| Crystal | Space group | Case | Theory | Remark | Result |
|---|---|---|---|---|---|
| Ca2Ni3Sn | R-3m | 119Sn Mössbauer spectrum | r2SCAN | - | Sn isomer shift δ (vs. CaSnO$_{3}$ or SnO$_{2}$) 1.59 mm/s; quadrupole splitting ΔE$_{Q}$ of Sn -0.05 mm/s; main component V$_{zz}$ of the EFG tensor at Sn 0.62 ×10²¹ V/m²; electric field gradient asymmetry η at the tin nucleus 0.00 |
| Ag2PdF8 | P21/c | - | r2SCAN | - | E$_{f}$ -1.36 eV atom⁻¹ |
| CsRbNbCl6 | P-31c | - | r²SCAN+rVV10 | - | Cs 5p electron count per atom (filled states) 6.0; Cs 5p-band center vs. VBM (occupied states) -8.52 eV; Rb 4p electron count per atom (filled states) 6.0; Rb 4p-band center vs. VBM (occupied states) -11.08 eV; Nb 4d electron count per atom (filled states) 3.5; Cl 3p electron count per atom (filled states) 5.5 |
| BaLa2Ni9 | R-3m | - | r2SCAN | - | smallest nickel–nickel separation d$_{min}$ 2.45 Å; La–Ni nearest-neighbor distance 2.90 Å; Ba–Ni nearest-neighbor distance 2.95 Å |
| K$_{2}$Cu$_{2}$Cl$_{5}$ | Ima2 | - | r²SCAN+U+rVV10 | - | transport spin polarization P$_{t}$ 2 % |
| Y$_{3}$GaO | Cmcm | - | r2SCAN | metallic, and in good metals electrons carry most of the heat | Pugh's ductility index (B/G) 1.50; longitudinal wave velocity 5.39 km s⁻¹; shear sound velocity 3.20 km s⁻¹; mean acoustic wave velocity 3.55 km s⁻¹; Debye temperature θ$_{D}$ 382 K; minimum phonon thermal conductivity 0.86 W/(m·K) |
| La2RuAl | P63cm | - | r2SCAN | - | calculated E$_{gap}$ 0.00 eV |
| BaSrGeSe4 | P21/m | - | r²SCAN+rVV10 | - | electron DOS mass m$_{de}$ 1.3 m0; effective DOS N$_{c}$ (T = 300 K) 3.6e+19 cm^-3; energy separation between the two lowest conduction bands 0.20 eV; hole effective mass 0.61 m0; hole DOS mass m$_{dh}$ 1.2 m0; valence band effective density of states N$_{v}$ at 300 K 3.3e+19 cm^-3 |